Simulation summary

amorphous InGaZnO4 with a low mass density of 5.24 g cm⁻³, O atom (bonded to 1 In, 1 Ga and 1 Zn; 3.96 Å from the defect) at an O vacancy holding one H (charge +1; as H on metal; the missing O was bonded to 1 In, 1 Ga and 1 Zn; nearest metals Zn at 1.8 Å, In at 2.0 Å, Ga at 2.8 Å, Zn at 3.0 Å and Zn at 3.3 Å) by HSE06 on r²SCAN geometries (remark: such values missed their lab check; a learned potential made the glass; the structure isn't a minimum in HSE06) => C_Q (e²qQ/h) of ¹⁷O 4.01 MHz